Calculated properties

DFT (r2SCAN) predicts that Sb<sub>3</sub>O<sub>7</sub> [Imma, orthorhombic] has a Fermi-level DOS projected onto Sb 5s orbitals (per eV per Sb atom) of 0.066, a Fermi-level DOS projected onto Sb 5p orbitals (per eV per Sb atom) of 0.012 and a Fermi-level DOS projected onto O 2p orbitals (per eV per O atom) of 0.039.
DFT (r2SCAN) predicts that Ca<sub>3</sub>In<sub>2</sub>Ga [P-3m1, trigonal] has a Fermi-level DOS projected onto Ca 3d orbitals (per eV per Ca atom) of 0.30, a Fermi-level DOS projected onto In 5s orbitals (per eV per In atom) of 0.042, a Fermi-level DOS projected onto In 5p orbitals (per eV per In atom) of 0.43, a Fermi-level DOS projected onto Ga 4s orbitals (per eV per Ga atom) of 0.036 and a Fermi-level DOS projected onto Ga 4p orbitals (per eV per Ga atom) of 0.56.
DFT (r2SCAN) predicts that Nb<sub>15</sub>Rh [Pm-3m, cubic] has a Fermi-level DOS projected onto Nb 4d orbitals (per eV per Nb atom) of 0.92 and a Fermi-level DOS projected onto Rh 4d orbitals (per eV per Rh atom) of 0.37.
DFT (r2SCAN) gives Pd<sub>9</sub>Cu<sub>3</sub>B<sub>5</sub> [P-62m, hexagonal] a Fermi-level DOS projected onto Pd 4d orbitals (per eV per Pd atom) of 0.15, a Fermi-level DOS projected onto Cu 3d orbitals (per eV per Cu atom) of 0.10 and a Fermi-level DOS projected onto B 2p orbitals (per eV per B atom) of 0.24.
DFT (r2SCAN) predicts that Y<sub>4</sub>Co<sub>3</sub>Cu [Pmm2, orthorhombic] has a Fermi-level DOS projected onto Y 4d orbitals (per eV per Y atom) of 0.58, a Fermi-level DOS projected onto Co 3d orbitals (per eV per Co atom) of 0.39 and a Fermi-level DOS projected onto Cu 3d orbitals (per eV per Cu atom) of 0.088.
DFT (r2SCAN) predicts that TaNi<sub>2</sub>Pt [I-4m2, tetragonal] has a Fermi-level DOS projected onto Ta 5d orbitals (per eV per Ta atom) of 0.43, a Fermi-level DOS projected onto Ni 3d orbitals (per eV per Ni atom) of 0.38 and a Fermi-level DOS projected onto Pt 5d orbitals (per eV per Pt atom) of 0.17.
DFT (r2SCAN) predicts that La<sub>2</sub>ZnScS<sub>5</sub> [Cmc2<sub>1</sub>, orthorhombic] has a Fermi-level DOS projected onto La 5d orbitals (per eV per La atom) of 0.38, a Fermi-level DOS projected onto La 4f orbitals (per eV per La atom) of 0.14, a Fermi-level DOS projected onto Zn 3d orbitals (per eV per Zn atom) of 0.001, a Fermi-level DOS projected onto Sc 3d orbitals (per eV per Sc atom) of 0.53 and a Fermi-level DOS projected onto S 3p orbitals (per eV per S atom) of 0.026.
DFT (r2SCAN) gives Rh<sub>2</sub>IrTe<sub>6</sub> [C2/m, monoclinic] a Fermi-level DOS projected onto Rh 4d orbitals (per eV per Rh atom) of 0.19, a Fermi-level DOS projected onto Ir 5d orbitals (per eV per Ir atom) of 0.20, a Fermi-level DOS projected onto Te 5s orbitals (per eV per Te atom) of 0.021 and a Fermi-level DOS projected onto Te 5p orbitals (per eV per Te atom) of 0.12.